Computed values

CdZn5SeTe5 in P3m1 (+1.6% biaxial strain in the (11-20) plane) was studied in Stillinger-Weber (force field), where its mean atomic volume equals 29 Å3/atom.

Within rVV10, SiSCl₂ in C2/m is found to have an average first-shell bond length around the Cl site of 2.245 Å.

Within PET-OMat-S (machine-learned potential), GeSi₂N₄ in P2₁/m (ε_biax = +1.5% in the (001) plane) is found to have a mean atomic volume of 12 Å3/atom.

Within LAK, rock-salt ScN in Fm-3m (+2.25% shear strain between [001] and [110]) is found to have a frequency of the lowest Γ-point optical mode (negative values denote imaginary frequencies) of 321.1 cm⁻¹.